normal spinel magnesium orthostannate by r2SCAN+U => ΔHf -2.56 eV atom⁻¹
HfGeSe (P4/nmm, No. 129) by r2SCAN+rVV10 => ΔHf -1.09 eV atom⁻¹
Nb3GeC (Cmcm, No. 63) by r²SCAN => ΔHf -0.64 eV atom⁻¹
Zr5C3As2 (R-3m, No. 166) by r²SCAN => ΔHf -1.12 eV atom⁻¹
Nb5C4N (I4/m) by r²SCAN => ΔHf -0.75 eV atom⁻¹
D022 TaNi3 (I4/mmm) by r²SCAN => ΔHf -0.34 eV atom⁻¹
BiSbSe3 (Pnma, No. 62) by HSE06+D3 => ΔHf -0.35 eV atom⁻¹
NaAgBi (P-6m2, No. 187) by r2SCAN+rVV10 => ΔHf -0.20 eV atom⁻¹
CuCdF4 (I4/mcm, No. 140) by r2SCAN+rVV10 => ΔHf -2.21 eV atom⁻¹
PbCuPdSe3 (P2_12_12_1, No. 19) by r²SCAN => ΔHf -0.37 eV atom⁻¹
ordered Zr0.75Ti0.25Fe2 (R3m, No. 160) by r²SCAN => ΔHf -0.20 eV atom⁻¹
RhAl2 (Fm-3m) by r²SCAN => ΔHf -0.72 eV atom⁻¹
Cd11Zn4TaTe16 (Cm, No. 8) by r2SCAN+rVV10 => ΔHf -0.41 eV atom⁻¹
CuGa2AsS2 (I-4m2, No. 119) by HSE => ΔHf -0.60 eV atom⁻¹
Hf3Co8Ga (R3m, No. 160) by r²SCAN => ΔHf -0.26 eV atom⁻¹
KNaSe (P4/nmm, No. 129) by r2SCAN+rVV10 => ΔHf -1.31 eV atom⁻¹